## amorphous SiO₂ with 4.1 OH/nm², reaction [C4H9O3P]H* + HfCp2Me2 → [C4H9O3P]Hf(C5H5)2Me* + CH4 (HfCp2Me2 = bis(cyclopentadienyl)dimethylhafnium) at a full inhibitor layer of butylphosphonic acid (bound by BuPO3H2 + OH* → PC4H10O3* + H2O; 3.4 per nm²), 1.45 nm² surface unit cell, gas-phase pressure of 10 Pa
transition-state theory on ωB97M-V//r2SCAN+rVV10 results
remark: not checked against measurements; one patch of a glass that a learned potential made; the slab has a lower form; with estimated vibrations
Arrhenius activation energy of the reaction from the adsorbed state at 250 °C: 0.62 eV
lg(k/s⁻¹) for the reaction starting from the adsorbed state, 250 °C: 6.3
common logarithm of the rate coefficient for the reverse process (per second) at 250 °C: -7.0
log10 of the reactive sticking coefficient at 250 °C: -4.1

## adsorbed Pt cluster of size n = 6 on Al(111), lowest-lying isomer found, unreacted with the support
PBEsol results
remark: the same calculation in r2SCAN+rVV10 missed its lab check; a larger cell may hold a lower, longer shape; rests on an intact structure that is metastable against reacting with the surface; a cluster reacted with the surface in this method
Eb/n relative to isolated adatoms (positive = attractive): 0.16 eV
reaction energy for cluster(N) → cluster(N−1) + isolated adatom, all adsorbed: 0.02 eV
formation energy per atom with respect to bulk metal: -0.47 eV
fragmentation energy, N → 3 + 3 atoms, both fragments adsorbed: -0.34 eV

## InGaZnO4 in P2/m, F on O's site next to interstitial F, Ga and Zn ordered in rows, charge +1, spin 1/2, on the O site with 2 Ga and 2 Zn at a mean 1.99 Å, about C1 symmetry, nucleus: Ga with 4 O at 1.81 to 1.86 Å, 1.81 Å from the atom with the most spin
r2SCAN on HSE06 geometries results
remark: the isotropic part lacks core polarization; in a test radical the isotropic part was over 25% off the all-electron value
isotropic hyperfine parameter a(⁶⁹Ga): -59.3 MHz
⁶⁹Ga anisotropic hyperfine parameter b (A∥ = a + 2b): -0.59 MHz

## titanium monosilicide in Pnma, No. 62, O bound to the Si vacancy, O coordinated by 5 Ti
r²SCAN results
O LVM energy (lowest of 3 modes, fixed host): 33 meV
O vibrational energy ħω (middle of three modes, frozen host lattice): 36 meV
ħω_max of the three O modes (fixed host): 71 meV

## water-induced Si–Cl scission in SiCl₂(OH)-Cl under aqueous conditions, model with 3 extra explicit waters, reacting associatively in pure water
LC-ωPBE-D3(BJ)/SMD//B3LYP-D4 results
remark: this method missed its lab check; the change with temperature is unreliable
log10 of the Eyring rate constant per bond (s⁻¹) in pure water at 80 °C: 5.7
log10 of the Eyring rate constant per bond (s⁻¹) in pure water at 160 °C: 5.7

## bare Ru(0001) slab, Ge atom (in ClGe; bonded to Cl, and to 3 Ru of the surface) of reacted GeCl4 (split into ClGe (on Ru) and 3 × Cl (on Ru)), adsorbed at an areal density of 0.99/nm²
RPBE ΔSCF on r2SCAN+rVV10 geometries results
remark: its lab check passed, but had no case like this; a 3p hole stands in for the 3d one; other products may be lower
Ge 3d5/2 BE (vs. EF, one-point calibration to experiment): 29.03 eV

## Te-doped Si (Fd-3m, 3.12 at.% substitutional Te, 1.5×10²¹ cm⁻³), periodically doped with neutral impurities, r2SCAN cell parameters from before doping, excluding SOC
LAK on r2SCAN geometries results
remark: not checked against measurements; the mass is rough, as the band is strongly mixed
relative band velocity at EF (doped/undoped, with the dopant-array band-folding correction): 0.96

## Mo(110) (clean surface), reaction MoCl5 → MoCl4* + Cl* at a full inhibitor layer of diethyl sulfide (bound by Et2S → C2H5S* + C2H5*; 2.6 per nm²), less one molecule per cell,, 1.54 nm² surface unit cell
r2SCAN+rVV10 results
remark: not checked against measurements; the inhibitors move aside, over an unknown barrier; the reference layer relaxed to a lower form
energy of the adsorbed products relative to the separated reactants: -6.64 eV

## GaN(101̄0) with Ga-NH₂ and N-H surface groups, one on each top Ga and N atom, reaction N-H* + N-GaMe2* → (N)2GaMe* + CH4 (later ligand exchange; following N-H* + GaMe3 → N-GaMe2* + CH4; the grafted Ga is bonded to one N and one NH2 of the surface), surface cell area 0.99 nm²
rev-vdW-DF2//r2SCAN+rVV10 results
remark: r2SCAN+rVV10 missed its lab check on barriers; a lower path may exist; other bonds change too
reverse activation energy from the adsorbed products: 1.25 eV

## Sc-substituted polar orthorhombic Hf₀.₅Zr₀.₅O₂ with Sc on 12.5% of cation sites and 3.12% of the O sites vacant to compensate it, (111) film, 0% epitaxial strain, one Hf₁₄Zr₁₄Sc₄O₆₂ SQS supercell
r2SCAN+rVV10 results
effective CN of O: 3.4
mean bond length of oxygen atoms: 2.134 Å

## Ga–Sc co-doped polar o-phase ZrO₂ (Pca2_1) with Ga on 6.25% and Sc on 6.25% of cation sites, compensated by vacancies on 3.12% of O sites, σ = 0, Zr₂₈Ga₂Sc₂O₆₂ SQS (one configuration), monodomain, direction 1 = longest axis, direction 3 = +P defined from the fluorite structure
PBEsol results
remark: not checked against measurements; the polar phase is strongly distorted
elastic constant C44: 57 GPa
elastic constant C55: 51 GPa
elastic constant C66: 83 GPa

## tetragonal (P42/nmc) ZrO₂ co-doped with Y on 12.5% and Ti on 6.25% of the cation sites, with compensating vacancies on 3.12% of the O sites, zero external stress, random alloy modelled by one Zr₂₆Y₄Ti₂O₆₂ SQS
r2SCAN+rVV10 results
remark: not checked against measurements; the tetragonal cell is distorted, and is tetragonal only on average; the cell is held, and may deform if free
orientationally averaged ε∞: 5.02

## aqueous Si-Br scission on post-halogen-etch Si (Si(SiH₃)₃-Br cluster) with F⁻ as the attacking species, microsolvated by 3 extra waters, 1 mol/L etchant, associative route
LC-ωPBE-D3(BJ)/SMD//B3LYP-D4 results
remark: this method missed its lab check; no saddle was found, so a constrained structure stands in for it
Gibbs free energy of TS2 (Si–Br bond cleavage) relative to the separated reactants at 25 °C: 18.7 kJ mol⁻¹

## interstitial O in amorphous In-Ga-Zn oxide (In:Ga:Zn = 3:1:1), at a site where it rests at charge 0 as a peroxide ion, with O bonded to Ga at 1.97 Å, In at 2.19 Å, and O bonded to Zn at 2.01 Å, In at 2.20 Å, Fermi level at the conduction band minimum, against ½O2
HSE06 results
remark: a learned potential made the glass; not checked against measurements, and a related check on crystals missed; one site in one model
E^f (q = 0): 0.89 eV
E^f (q = -2): 0.14 eV

## aluminum antimonide, Si_Al, q = +1
r²SCAN results
Si off-site displacement Δr: 0.01 Å

## an isolated pair of neutral Mg and Sr atoms, lowest electronic state found, head-on collision, by centre-of-mass energy
scalar-relativistic ωB97M-V results
remark: not checked against measurements
apsis of the collision at 1 eV: 2.854 Å
apsis of the collision at 3 eV: 2.389 Å
apsis of the collision at 10 eV: 1.746 Å
apsis of the collision at 30 eV: 1.359 Å
apsis of the collision at 100 eV: 0.996 Å
apsis of the collision at 300 eV: 0.718 Å

## bare Ir(111) slab, surface Ir atom (bonded to H and 9 Ir, and to Al of the adsorbate; 0.1 Å above the adsorbate-free surface's top heavy atom) beside reacted AlHMe2 (split into CH3Al (on Ir), H (on Ir) and CH3 (on Ir)), adsorbed at an areal density of 0.98/nm²
r2SCAN on r2SCAN+rVV10 geometries results
remark: other products may be lower
ground-state q_Bader(Ir): -0.28 e
Bader charge on Ir in the core-hole state, including the charge of the hole: -0.41 e

## ZrSi2 in Cmcm, randomly placed Zr vacancies, 11.8 per 100 lattice sites, or 35% of the Zr sites, atoms at rest, averaged over directions
r2SCAN + Kubo-Greenwood on PBEsol geometries results
remark: not checked against measurements; many defects may have changed form on relaxing; a cell changed shape, which a film might not allow
electrical resistivity in the T → 0 limit: 158 μΩ-cm
residual resistivity per unit defect concentration: 13 μΩ cm per % of sites

## reaction RhCl3* → RhCl2* + Cl* on Si-terminated MnP-type RhSi(011) (axes b < a < c) precovered with 3.8 N(CH3)2 per nm², 1.58 nm² surface supercell
rev-vdW-DF2 results
remark: this method missed its lab check on clean surfaces' barriers; the layer rearranges into a higher form than its reference, and a lower one may exist
transition-state energy relative to the gas-phase reactant: -4.15 eV
TS energy shift, covered minus clean surface, gas-referenced: 0.26 eV

## amorphous In-Ga-Zn oxide (In:Ga:Zn = 1:1:2), Ga atom (bonded to 4 O; 3.74 Å from the defect) (the lower in coupling of 2 such) at an O vacancy holding one H (charge +1; as H on metal; the missing O was bonded to 1 In and 2 Zn; nearest metals Zn at 1.8 Å, Zn at 1.9 Å, In at 2.8 Å, Zn at 2.8 Å and Zn at 3.3 Å)
HSE06 on r2SCAN geometries results
remark: such values missed their lab check; a learned potential made the glass
⁷¹Ga NMR quadrupolar coupling parameter C_Q: -14.6 MHz

## the bcc W(110) / about 10 Å of melt-quenched W5Si3 / bcc W(110) junction, the lowest in energy of 3 small samples, listed from the bottom up, close-packed rows parallel
r²SCAN results
remark: a learned potential made the glass; the film has at least partly crystallized
mean net atomic charge of interlayer W (Bader analysis): 0.18 e
mean net atomic charge of interlayer Si (Bader analysis): -0.37 e

## a-InGaO (In:Ga = 3:1), O atom (bonded to 2 In and 2 Ga at 1.91 to 2.42 Å), quenched sample no. 3, free of defects
HSE06 on r2SCAN geometries results
remark: such values missed their lab check; a learned potential made the glass
¹⁷O quadrupolar coupling constant C_Q: -3.29 MHz

## W(110) (clean surface), reaction Mo(C6H6)2 → C12H11Mo* + H* (by C-H scission) at a full inhibitor layer of aniline (bound by aniline → C6H6N* + ½ H2; 2.0 per nm²), 1.48 nm² surface unit cell, gas-phase pressure of 10 Pa
transition-state theory on r2SCAN+rVV10 results
remark: not checked against measurements; a spectator ligand has slipped on or left its metal; an unconfirmed saddle; other bonds change too; with estimated vibrations
Arrhenius activation energy of the reaction from the adsorbed state at 250 °C: 0.92 eV
log10 of the first-order pre-exponential factor for reaction of the adsorbed species in s⁻¹ at 250 °C: 11.9
lg(k/s⁻¹) for the reaction starting from the adsorbed state, 250 °C: 3.1
common logarithm of the rate coefficient for the reverse process (per second) at 250 °C: 9.4

## Ti5Si3 in P63/mcm, Ru migration by the vacancy mechanism, on Ti's site, paired with a vacancy of Ti
RPBE on r2SCAN geometries results
remark: not checked against measurements; activation energies built on it missed their lab check
activation energy for migration in the [001] direction: 2.77 eV
upper bound on the migration barrier for three-dimensional diffusion: 3.39 eV
highest saddle-point energy for solute jumps, relative to the most stable solute–vacancy pair: 2.58 eV

## polar orthorhombic Hf₀.₅Zr₀.₅O₂ (space group Pca2_1) with 12.5% of the cations replaced by In and 12.5% by Nb, zero external stress, random alloy modelled by one Hf₁₂Zr₁₂In₄Nb₄O₆₄ SQS
r2SCAN+rVV10 results
remark: not checked against measurements
orientationally averaged ε∞: 5.06

## m-hafnia, Ta_Hf, charge state -1, total spin 1, approximate point group C1
PBEsol on HSE06 geometries results
total spin-up minus spin-down population of the Hf atoms: 0.35 electrons
total spin-up minus spin-down population of the O atoms: 0.60 electrons
total spin-up minus spin-down population of the Ta atoms: 1.05 electrons

## beta-Ga2O3 in C2/m, In on Ga's site next to a vacancy of Ga, in its lowest form at each charge
HSE06 results
remark: the supercell may bias an open shell's anisotropy; not checked against measurements
Fermi level above EV at which the stable charge state changes between -1 and -2, for a hydrostatic volume change of -1.5%: 2.081 eV
Fermi level above EV at which the stable charge state changes between -1 and -2, for a hydrostatic volume change of +1.5%: 1.999 eV
CTL (-1/-2) referenced to the valence band edge, -2% in-plane biaxial strain on (001): 1.990 eV
CTL (-1/-2) referenced to the valence band edge, +2% in-plane biaxial strain on (001): 1.917 eV
ε(-1/-2) − E_VBM under [100] uniaxial stress at -1% strain: 2.096 eV
ε(-1/-2) − E_VBM under [100] uniaxial stress at +1% strain: 1.979 eV

## bare (0001) β-Si₃N₄, surface Si atom (bonded to 3 N, and to P of the adsorbate; 0.3 Å below the adsorbate-free surface's top heavy atom) beside intact adsorbed PH3, adsorbed at an areal density of 0.67/nm²
HSE06 ΔSCF on r2SCAN+rVV10 geometries results
remark: its lab check passed, but had no case like this; the surface is metastable, as it has a lower form; at best metastable, as a reacted form is lower
EB(Si 2p3/2) (adsorbate-free surface E_vac = 0, calibrated to one experimental line): 106.80 eV
Si 2p3/2 BE shift from the substrate signal: -0.01 eV

## the gas-phase dissociative electron attachment e⁻ + TiF(NMe2) → TiF⁻ + NMe2
ωB97M-V//ωB97X-D3(BJ) results
remark: not checked against measurements
thermodynamic energy threshold E_thr at 0 K: 2.48 eV

## the gas-phase dissociative electron attachment e⁻ + SiH3(SH) → SiH3⁻ + SH
B2GP-PLYP-D3(BJ)//ωB97X-D3(BJ) results
remark: not checked against measurements
thermodynamic energy threshold E_thr at 0 K: 2.41 eV

## silicon, Mn_Si, defect conc. 1E20/cm³, zero charge, 3 unpaired e⁻
r2SCAN + T-matrix and Boltzmann transport results
remark: this method missed its lab check; leaves out scattering by the defect's spin or reorientation; rough, as its electronic state depends on the k-points; sensitive to a small gap between the defect's levels
κ_lat at 300 K with the defects modeled as pure mass disorder: 126 W m-1 K-1
lattice thermal conductivity κL at 300 K including only the force-constant perturbation of the defect: 41.7 W m-1 K-1

## rhodium metal in Fm3̄m, No. 225, decohesion between adjacent (111) planes, cleaved between atomic layers spaced 2.19 Å apart
r²SCAN results
rigid-body separation energy E_sep at a crack opening of 0.15 Å: 0.176 J m⁻²
rigid-body separation energy E_sep at a crack opening of 0.3 Å: 0.585 J m⁻²
rigid-body separation energy E_sep at a crack opening of 0.45 Å: 1.091 J m⁻²
rigid-body separation energy E_sep at a crack opening of 0.6 Å: 1.605 J m⁻²
rigid-body separation energy E_sep at a crack opening of 0.8 Å: 2.235 J m⁻²
rigid-body separation energy E_sep at a crack opening of 1.05 Å: 2.886 J m⁻²